Simulation summary

formula & system & theory & remark & result \\
\hline
Mo at the Σ5 (310)[001] symmetric tilt grain boundary in fcc Rh & substituting for Rh 0.6 Å from the boundary plane, one solute atom per 0.91 nm² & r2SCAN meta-GGA & this method missed its lab check & ΔE_seg (bulk Rh substitutional reference, negative = exothermic segregation) 0.20 eV \\
near-interfacial V_O defect with one Se atom added, a-Al2O3 on a-InGaZnO4 & distance from interface 1 into the amorphous Al2O3: 0.6 Å & TASK & one site in one model; one charge is only metastable; includes a wider rearrangement of the stack; the same calculation in HSE06 missed its lab check & trap energy ET − EV for the +3/+2 transition, with respect to the a-InGaZnO4 valence band 0.22 eV \\
unsupported (011) nanosheet comprising 8 cationic layers of orthorhombic Pca21-ZrO2 & polar axis: c, biaxial strain: +3%, adsorbates per 40 Å² cell: 1 OH⁻ (positive face) + 1 H⁺ (negative face) & r²SCAN+rVV10 & not checked against measurements & excess energy of the equally strained parent bulk over the zero-strain bulk monoclinic polymorph (P21/c) 96.5 meV per cation \\
α-quartz SiO2 & substitutional Au impurity at the Si site (Au_Si), charge 0, spin 1/2, about C1 symmetry, nucleus: O with 2 Si at 1.61 to 1.62 Å, 6.05 Å from the atom with the most spin & HSE06 hybrid DFT & - & ¹⁷O A_iso -0.42 MHz; b(¹⁷O) in A∥ = a + 2b -5.20 MHz; nuclear quadrupole coupling constant of ¹⁷O -4.79 MHz; electric field gradient asymmetry parameter 0.47; Voronoi spin population of the atom 0.027 electrons; Np↑ − Np↓ in the atom's PAW sphere 0.025 electrons \\
the gas-phase reaction CoCp(CO) + SiH3OH → CoH(OSiH3)Cp(CO) & second reactant: a molecular model of a lone silanol, in its smallest model; surface modeled: silica & r²SCAN-D4//ωB97X-D3(BJ) & not checked against measurements & ΔH‡ (298 K, triplet path, vs. separated reactants) 93.3 kJ mol⁻¹ \\
SiH3SiH2SiH2(ads) → SiH2SiH2(ads) + SiH3(ads) on NbSi2(10-12) with Si termination & - & optB88-vdW//rev-vdW-DF2 & not checked against measurements; an adsorbate has partly split & ΔE_rxn (species adsorbed separately) -0.77 eV \\
bare (10-10) face of AlN & surface Al atom (bonded to 3 N, and to Cl of the adsorbate; level with the adsorbate-free surface's top heavy atom; Al-N 1.79 to 1.90 Å, Al-adsorbate Cl 2.32 Å; one of 2 alike) beside intact adsorbed TiCl4, 1.08 nm⁻² coverage & HSE06 ΔSCF on r²SCAN+rVV10 geometries & its lab check passed, but had no case like this; partly dissociated, with a bond stretched by over 18% & ΔEB(Al 2p3/2) relative to the substrate line 0.51 eV \\
gas-phase reaction HfCpCl3 + Si(OCH3)(OSiH3)3 → Hf(OSi(OSiH3)3)Cl3 + cyclo[CH(CH3)CHCHCHCH] & second reactant: a molecular model of a methoxy group; surface modeled: silica & PW6B95-D3(BJ)//ωB97X-D3(BJ) & not checked against measurements; another of the model's groups binds in the highest saddle, which may lie too low & Δ‡H at 298 K (singlet PES, referenced to separated reactants) 217.6 kJ mol⁻¹ \\
surface decomposition of Ru(CO)* to Ru* + CO* over Ru(10-15) & - & RPBE//rev-vdW-DF2 & this method puts whole depositions too far uphill & ΔE_rxn (species adsorbed separately) 0.27 eV \\
gaseous [Ga(OEt)3]2 & - & PBE0-D3(BJ) & - & minimum Ga-O distance from the central atom to a ligand 1.778 Å; upper end of the range of central Ga to ligand O distances 1.924 Å; q(Ga) of the central atom, IAO 1.19 e; net Bader charge on the Ga center 1.94 e; through-space distance between the two central atoms 2.917 Å \\
reaction PdOCl(g) → PdO(g) + Cl(g) & - & CCSD(T)//ωB97X-D3(BJ) & not checked against measurements & bond dissociation energy D_0 3.12 eV \\
SiCl3N(CH3)2 adsorbed on the (111) facet of CoSi2 with Si as the terminating layer & - & optB88-vdW//rev-vdW-DF2 & the same calculation in rev-vdW-DF2 missed its lab check & adsorbate binding energy (negative = attractive) -0.77 eV; formation energy against CH4(g), NH3(g), SiH4(g), HCl(g) and H2(g) -1.99 eV \\